{"compound": "orthorhombic HgZn3Se4", "space_group": "No. 31", "method": "r²SCAN and r²SCAN+rVV10", "low-frequency dielectric constant": 11.3}
{"compound": "orthorhombic MgZnSe2", "space_group": "No. 26", "method": "r²SCAN and r²SCAN+rVV10", "highest infrared-active longitudinal optical mode frequency [cm^-1]": 336}
{"compound": "tetragonal Zn2TeS", "space_group": "No. 115", "method": "r²SCAN + SOC", "intrinsic Seebeck coefficient along the a axis at 600 K [μV K⁻¹]": -379, "intrinsic Seebeck coefficient along the a axis at 900 K [μV K⁻¹]": -254, "thermoelectric power of the undoped crystal parallel to the c axis at 600 K [μV K⁻¹]": -762, "thermoelectric power of the undoped crystal parallel to the c axis at 900 K [μV K⁻¹]": -526}
{"compound": "tetragonal SrC2", "space_group": "I4/mmm", "system": "electrons", "method": "r²SCAN + SOC", "thermoelectric power at 600 K and a carrier density of 1e+18 cm⁻³ [μV K⁻¹]": -567, "thermoelectric power at 600 K and a carrier density of 1e+19 cm⁻³ [μV K⁻¹]": -370, "thermoelectric power at 600 K and a carrier density of 1e+20 cm⁻³ [μV K⁻¹]": -183, "thermoelectric power at 600 K and a carrier density of 1e+21 cm⁻³ [μV K⁻¹]": -54}